First-principles data

BCl₃ adsorbed on the clean TaC(100) surface (associative (non-dissociative) adsorption at 0.78 nm⁻²) was studied in r2SCAN+rVV10, where its closest bonding distance of adsorbate Cl to surface Ta equals 2.54 Å, its closest bonding distance of adsorbate B to surface C equals 1.57 Å and its largest-magnitude change in B-Cl bond length on adsorption (signed) equals 0.280 Å.
Within PBEsol on HSE06 geometries, interstitial H (charge +1; 3.3 Å into the amorphous SiO2 from the interface; nearest its centre are H at 0.0 Å, O at 1.0 Å and Si at 2.3 Å) in a stack of amorphous SiO₂ capped with amorphous Al₂O₃ (remark: atoms' shifts narrowly missed their lab check; one small model of the interface) is found to have an initial-state Si 2p BE with the defect minus that without it, for one atom 3.4 Å from the defect center of 0.86 eV, an initial-state O 1s BE with the defect minus that without it, for one atom 3.6 Å from the defect center of 0.75 eV, an initial-state O 1s BE with the defect minus that without it, for one atom 3.7 Å from the defect center of 0.61 eV and an initial-state Si 2p BE with the defect minus that without it, for one atom 3.9 Å from the defect center of 0.62 eV.
Within r2SCAN+rVV10, polar orthorhombic (Pca21) Hf₀.₅Zr₀.₅O₂ with N on 3.12% of the anion sites and F on 3.12% of the anion sites (0 GPa, Hf₁₆Zr₁₆O₆₀N₂F₂ quasirandom supercell, single configuration) is found to have an effective coordination number of Hf of 6.8, a mean bond distance of Hf to its bonded neighbours of 2.137 Å, an effective coordination number of Zr of 6.7, a mean bond distance of Zr to its bonded neighbours of 2.145 Å, an effective coordination number of O of 3.4 and a mean bond distance of O to its bonded neighbours of 2.138 Å.
Within ωB97X-D3(BJ), the gas-phase protolysis Pt(CH3)2(cod) + (CH3)2NNH2 → Pt(CH3N(CH3)NH)(CH3)(cod) + CH4 (cod: 1,5-cyclooctadiene) is found to have an activation entropy at 298 K and 1 bar relative to the separated reactants on the singlet surface of -196.9 J/(mol K) and a zero-point energy of the singlet transition state relative to the separated reactants of -8.6 kJ/mol.
Within RPBE on r2SCAN geometries, Bi on Ta's site in amorphous Ta50C25N25 (mean over sites) (remark: not checked against measurements; a learned potential made the glass; only 1 site gave a value; sites were chosen for an easy hop of the host's atom) is found to have a barrier to jump into a neighbouring Ta vacancy of 0.09 eV.
Within r2SCAN+rVV10, the etch step (*O)3Si(SH) + H2O(g) → (*O)2Si(OH)(SH) + *OH (H2O breaking the Si-O back bond) on (101)-oriented α-cristobalite SiO₂ with 4.9 single surface silanol groups per square nanometer (1.63 nm² slab model) (remark: this method missed its lab check on barriers) is found to have a forward barrier from the adsorbed state of 1.94 eV.
C-for-N substitution in a monoclinic HfO₂(010) stack with TiN(001) electrodes on both sides and 7.5 extra O per nm² (interface 1, first electrode layer from the oxide, 5 titanium neighbours, N = 9.4×10¹³ cm⁻²) was studied in r2SCAN (remark: one site in one model), where its distance from the C atom to its nearest bonded neighbour, Ti equals 2.080 Å and its Bader charge of the C atom equals -1.65 e.
Within ωB97M-V/SMD//B3LYP-D4, silicon nitride Si-N scission by HF₂⁻ with NH₄⁺ (aqueous, cluster model SiH(OH)₂-NHSiH₃) (explicit solvation by 3 extra waters, 1 molar etchant in preassociated form, associative channel) (remark: this method missed its lab check; ωB97M-V's Si-N barriers are far below those from measured etch rates) is found to have a largest free energy barrier at 25 °C measured from the reactants or any preceding minimum of 48.5 kJ/mol and a common logarithm of the transition-state theory (TST) rate per bond per second with 1 molar pre-associated etchant at 25 °C of 4.3.
Within r2SCAN on HSE06 geometries, a pair made of In on the Hf site and Ta on the Hf site in monoclinic HfO₂ (charge -1, spin 1/2, about C1 symmetry, nucleus: Hf with 7 O at 2.04 to 2.24 Å, 3.41 Å from the atom with the most spin) is found to have a Voronoi spin population of the atom of 0.011 electrons.
A Zn atom (bonded to 4 O at 1.94 to 2.05 Å; 2.9 Å from the defect's centre; 0.3 Å into the amorphous InGaZnO4 from the interface) at C on O's site with added H (charge +7; 2.8 Å into the amorphous InGaZnO4 from the interface) in a stack of amorphous InGaZnO₄ capped with amorphous Al₂O₃ was studied in PBEsol ΔSCF on HSE06 geometries (remark: atoms' shifts narrowly missed their lab check; one small model of the interface; includes a wider rearrangement of the stack; an unsure alignment; atoms move off their sites), where its EB − ⟨EB⟩ for Zn 2p (average taken inside the amorphous InGaZnO₄ without the defect) equals 1.86 eV, its Zn 2p initial-state shift with respect to the average binding energy in the interior of the amorphous InGaZnO₄ without the defect equals 1.67 eV and its screening contribution to the Zn 2p binding-energy shift with respect to the average inside the a-InGaZnO₄ without the defect equals 0.19 eV.
Within r2SCAN+rVV10, the etch step H(g) → H (on the site's neighbour Si), with none of the surface's bonds parted (the first reaction of H• near the Si-Si back bond of (*Si)2SiCl2; once the site has reacted with 1 Cl2) on Si₀.₅Ge₀.₅(100)-(2×1):Cl (one Cl per dimer atom) (near the site: one Si that starts bonded to Si at 2.33, Si at 2.35, Si at 2.35 and Ge at 2.41 Å, 1.22 nm² cell) (remark: includes the strain of a crowded layer; one random arrangement of the alloy) is found to have an interatomic distance between the newly bonded Si and H atoms in the product of 1.55 Å.
Within RPBE//rev-vdW-DF2, CHCHCO(a) → C₂H₂(a) + CO(a) on the iridium (100) surface is found to have an energy barrier for the surface reaction from the adsorbed initial state of 0.05 eV.
SiH₂Cl₂ on Ge(110) whose top Ge atoms each carry one H (associative (non-dissociative) adsorption at 0.74 nm⁻²) was studied in r2SCAN+rVV10, where its surface distortion energy equals 0.00 eV, its E(adsorbate in adsorbed geometry) − E(relaxed free adsorbate) equals 0.00 eV, its ΔE_int of the deformed adsorbate and slab equals -0.27 eV, its nonlocal dispersion contribution to the adsorption energy equals -0.19 eV, its change in zero-point vibrational energy on adsorption equals 0.01 eV and its ω_max of the adsorbate (harmonic) equals 2279 cm-1.
Ag on the Ti site in tetragonal SrTiO₃ (space group I4/mcm, #140) (charge 0, spin 1/2, about C1 symmetry, nucleus: O with 1 Ag at 1.97 Å, 1 Ti at 2.02 Å and 3 Sr at 2.59 to 2.83 Å, 1.97 Å from the atom with the most spin) was studied in HSE06 (remark: this charge is never the stable one; some of the distortion may be the host's own), where its p-orbital spin population in the atom's PAW sphere equals 0.034 electrons.
Within DD-r2SCAN, a pair made of Si on the B site and Si on the B site in c-BN (lowest formation energy configuration for each q) (remark: the pair may not be bound; not checked against measurements) is found to have a minimum principal component of the elastic dipole tensor, charge state +2, Fermi level at the valence band maximum (positive for expansion) of 35.1 eV, a middle of the three eigenvalues of the elastic dipole P, charge state q = +2, Fermi level pinned at the VBM, P > 0 for expansion of 35.5 eV and a largest elastic dipole eigenvalue at charge +2, Fermi energy at the valence-band maximum (positive if the lattice expands) of 35.6 eV.
Within r2SCAN-D4//ωB97X-D3(BJ), the gas-phase ion-pair formation e⁻ + Sc(NMe2)3 → Sc(NMe2)2⁺ + NMe2⁻ + e⁻ (remark: not checked against measurements) is found to have an Eth (thermochemical, 0 K) of 8.31 eV.